Calculated properties

AlAs:Zn (F-43m, [Zn] = 1.4×10²¹ cm⁻³, 6.25% of the Al sublattice), non-SOC calculation, ordered array of neutral impurities, host at its undoped r2SCAN lattice constants
functional: TASK on r²SCAN geometries
remark: not checked against measurements
Fermi level below the valence band edge (undoped host with as many holes in rigid bands): 0.232 eV
density of states at the Fermi level (undoped host with as many holes in rigid bands): 8.8e+21 per eV per cm³

AlP (F-43m) with Mg on 6.25% of the Al sites (1.5×10²¹ cm⁻³), periodic array of neutral dopants, at the undoped r2SCAN lattice, no spin-orbit coupling
functional: TASK on r²SCAN geometries
remark: not checked against measurements
Fermi level below the valence band edge: 0.165 eV
Fermi level below the conduction band edge: 2.629 eV

GaP (F-43m) with C on 1.56% of the P sites (3.9×10²⁰ cm⁻³), periodic array of neutral dopants, at the undoped r2SCAN lattice, no spin-orbit coupling
functional: LAK on r²SCAN geometries
remark: not checked against measurements
Fermi level below the valence band edge (undoped host with as many holes in jellium): 0.131 eV

c-Si (Fd-3m) containing 1.5×10²¹ Be atoms per cm³ on lattice sites (3.12 at.%), non-SOC calculation, ordered array of neutral impurities, host at its undoped r2SCAN lattice constants
functional: LAK on r²SCAN geometries
remark: not checked against measurements
Fermi level below the valence band edge (undoped host with as many holes in rigid bands): 0.594 eV
density of states at the Fermi level (undoped host with as many holes in rigid bands): 8.9e+21 per eV per cm³

BAs:Be (F-43m, [Be] = 2.3×10²¹ cm⁻³, 6.25% of the B sublattice), non-SOC calculation, ordered array of neutral impurities, host at its undoped r2SCAN lattice constants
functional: r2SCAN meta-GGA
remark: not checked against measurements
Fermi level below the valence band edge (undoped host with as many holes in jellium): 0.593 eV

bulk Ge (Fd-3m) containing Zn_Ge defects at a site fraction of 0.781% (3.4×10²⁰ cm⁻³), neutral dopants in a periodic supercell, undoped r2SCAN lattice parameters, without SOC, CBM taken at L
functional: TASK on r²SCAN geometries
remark: not checked against measurements
Fermi level below the valence band edge (undoped host with as many holes in rigid bands): 0.361 eV
density of states at the Fermi level (undoped host with as many holes in rigid bands): 3.1e+21 per eV per cm³

Sb-doped 2H-MoS₂ (P63/mmc) with 2.08% of S sites substituted (7.7×10²⁰ cm⁻³), layered bulk, neutral dopants in a periodic supercell, undoped r2SCAN+rVV10 lattice parameters, without SOC
functional: LAK on r²SCAN+rVV10 geometries
remark: not checked against measurements
Fermi level below the valence band edge (undoped host with as many holes in rigid bands): 0.386 eV
density of states at the Fermi level (undoped host with as many holes in rigid bands): 3.3e+21 per eV per cm³

calcium-doped InP (F-43m) with a dopant concentration of 3.1×10²⁰ atoms/cm³ (1.56% of the indium replaced), periodic dopant array, charge state q = 0, cell fixed to the undoped r2SCAN+rVV10 lattice, no SOC
functional: TASK on r²SCAN geometries
remark: not checked against measurements
Fermi level below the valence band edge: 0.102 eV
Fermi level below the conduction band edge: 1.932 eV

zinc-doped GaAlAs₂ (P-4m2) containing 3.4×10²⁰ cm⁻³ of substitutional Zn_Ga (3.12% of that sublattice), atomically ordered alloy, neutral dopants on a regular lattice, r2SCAN cell of the dopant-free crystal, SOC off
functional: r2SCAN meta-GGA
remark: not checked against measurements
Fermi level below the valence band edge (undoped host with as many holes in jellium): 0.121 eV

InAlP₂ in the P-4m2 structure with 12.5% Cd occupancy of the Al sublattice (1.4×10²¹ cm⁻³), atomically ordered alloy, neutral dopants on a regular lattice, r2SCAN cell of the dopant-free crystal, SOC off
functional: TASK on r²SCAN geometries
remark: not checked against measurements
Fermi level below the valence band edge (undoped host with as many holes in rigid bands): 0.307 eV
density of states at the Fermi level (undoped host with as many holes in rigid bands): 9e+21 per eV per cm³

GaAlAs₂ in the P-4m2 structure with 12.5% Zn occupancy of the Ga sublattice (1.4×10²¹ cm⁻³), atomically ordered alloy, neutral dopants on a regular lattice, r2SCAN cell of the dopant-free crystal, SOC off
functional: LAK on r²SCAN geometries
remark: not checked against measurements
Fermi level below the valence band edge: 0.258 eV
Fermi level below the conduction band edge: 2.091 eV

GaSb (F-43m) with Be on 1.56% of the Ga sites (2.7×10²⁰ cm⁻³), periodic array of neutral dopants, at the undoped r2SCAN+rVV10 lattice, no spin-orbit coupling
functional: TASK on r²SCAN geometries
remark: not checked against measurements
Fermi level below the valence band edge (undoped host with as many holes in rigid bands): 0.175 eV
density of states at the Fermi level (undoped host with as many holes in rigid bands): 2.5e+21 per eV per cm³

GaAs (F-43m) with Hg on 6.25% of the Ga sites (1.4×10²¹ cm⁻³), periodic array of neutral dopants, at the undoped r2SCAN lattice, no spin-orbit coupling
functional: LAK on r²SCAN geometries
remark: not checked against measurements
Fermi level below the valence band edge: 0.289 eV
Fermi level below the conduction band edge: 1.509 eV

γ-InSe (R3m) with P on 6.25% of the Se sites (1.1×10²¹ cm⁻³), bulk layered crystal, periodic array of neutral dopants, site beside 3 In (in its layer's lower half, along z), at the undoped r2SCAN+rVV10 lattice, site symmetry 3m, no spin-orbit coupling
functional: r²SCAN on r²SCAN+rVV10 geometries
remark: not checked against measurements; another form is close in energy, and other methods may prefer it
Fermi level below the valence band edge (undoped host with as many holes in jellium): 0.462 eV

beryllium-doped AlAs (F-43m) with a dopant concentration of 3.4×10²⁰ atoms/cm³ (1.56% of the aluminum replaced), non-SOC calculation, ordered array of neutral impurities, host at its undoped r2SCAN lattice constants
functional: r2SCAN meta-GGA
remark: not checked against measurements
Fermi level below the valence band edge (undoped host with as many holes in jellium): 0.090 eV

bulk Ge (Fd-3m) containing Be_Ge defects at a site fraction of 0.781% (3.4×10²⁰ cm⁻³), neutral dopants in a periodic supercell, undoped r2SCAN lattice parameters, without SOC, CBM taken at L
functional: r2SCAN meta-GGA
remark: not checked against measurements
Fermi level below the valence band edge: 0.314 eV
Fermi level below the conduction band edge: 0.726 eV

BAs:Ge (F-43m, [Ge] = 1.1×10²¹ cm⁻³, 3.12% of the As sublattice), non-SOC calculation, ordered array of neutral impurities, host at its undoped r2SCAN lattice constants
functional: HSE06 on r²SCAN geometries
remark: not checked against measurements
Fermi level below the valence band edge (undoped host with as many holes in rigid bands): 0.385 eV
density of states at the Fermi level (undoped host with as many holes in rigid bands): 4.7e+21 per eV per cm³

beryllium-doped GaP (F-43m) with a dopant concentration of 7.7×10²⁰ atoms/cm³ (3.12% of the gallium replaced), non-SOC calculation, ordered array of neutral impurities, host at its undoped r2SCAN lattice constants
functional: r2SCAN meta-GGA
remark: not checked against measurements
Fermi level below the valence band edge: 0.212 eV
Fermi level below the conduction band edge: 2.065 eV

c-Ge (Fd-3m) containing 1.4×10²¹ Zn atoms per cm³ on lattice sites (3.12 at.%), neutral dopants in a periodic supercell, undoped r2SCAN lattice parameters, without SOC, CBM taken at L
functional: HSE06 on r²SCAN geometries
remark: not checked against measurements; the Fermi level is uncertain
Fermi level below the valence band edge: 0.800 eV
Fermi level below the conduction band edge: 1.332 eV

InSb (F-43m) with Ge on 6.25% of the Sb sites (9.0×10²⁰ cm⁻³), periodic array of neutral dopants, at the undoped r2SCAN+rVV10 lattice, no spin-orbit coupling
functional: r2SCAN meta-GGA
remark: not checked against measurements
Fermi level below the valence band edge (undoped host with as many holes in jellium): 0.305 eV